Computed values

Ti4SnC2Se (space group P-6m2, #187), on the lattice of Zr4SnC2Se; DFT (r2SCAN); bulk resistivity at room temperature 66 uOhm cm
NaMoCl6 (space group R-3); DFT-PBEsol; theoretical VBM–CBM gap 0.0 eV
Ga2At3 (space group I41/amd, #141), +1.5% biaxial strain in the (110) plane; DFT-PBEsol (remark: without LO-TO splitting); highest phonon wavenumber at q = 0 (without LO–TO splitting) 121 cm^-1
PtMnS4 (space group P2/m, #10); hybrid DFT (HSE06) (remark: not the ground state; doubtful: the gap is so narrow that the bands may be inverted); electron effective mass m* 0.35 mₑ
Sr2PdPtP2 (space group Pc, #7); DFT-PBEsol; V/N 21 Å³ per atom
InGaPSb (space group Pmm2), +3% uniaxial strain along [100]; hybrid DFT (HSE06); softest optical mode frequency at q = 0 (negative if unstable) 38.11 cm^-1
PtGe2 (space group Pnnm, #58), -1% biaxial strain in the (001) plane; DFT-PBEsol; electronic density of states near the Fermi level (within about 0.2 eV) 0.376 states/eV per atom; strain-induced change in total energy 3.084 meV per atom; mean in-plane stress σ_∥ (positive = tensile) -2.606 GPa
Zr3Pt (space group Pm-3n, #223); HSE03; softest optical mode frequency at q = 0 (negative if unstable) 93.86 cm^-1
Ta6O (space group C2/m, #12), -2.4% biaxial strain in the (001) plane; hybrid DFT (HSE06); V/N 16 Å³ per atom
Zn2SnGe2O8 (space group C2/m, #12); MACE-MPA-0+D3(BJ) (machine-learned potential); bulk modulus B 136 GPa
WPd2Ag (space group P4/mmm), -0.75% biaxial strain in the (001) plane; hybrid DFT (HSE06) (remark: without LO-TO splitting); highest phonon wavenumber at q = 0 (without LO–TO splitting) 216 cm^-1
Ba4Ag (space group Pm-3m, #221); r2SCAN+D3(BJ)-ATM; E_form 0.0 eV atom⁻¹
B19 TiAu (space group Pmma, #51), +1.5% biaxial strain in the (001) plane; DFT (r2SCAN) (remark: without LO-TO splitting); highest phonon wavenumber at q = 0 (without LO–TO splitting) 211 cm^-1
InP (space group Cmc21, #36); DFT (r2SCAN); lattice parameter along the a axis 4.171 Å; b 7.219 Å; unit cell dimension c 6.845 Å; crystal density 4.699 g/cm3; ⟨d_NN⟩ 2.556 Å; mean nearest-neighbour (NN) distance of phosphorus for a coordination number of 4 2.558 Å; vs experiment: InP (F-43m): density 4.787 g/cm³ (300 K)
Fe2AsPTe2 (space group P-1, #2); DFT-PBEsol; electron effective mass m* 0.98 mₑ
TlCu3O2 (space group P2, #3); DFT-PBEsol (remark: doubtful: the gap is so narrow that the bands may be crossed or inverted); theoretical minimum direct energy gap 0.033 eV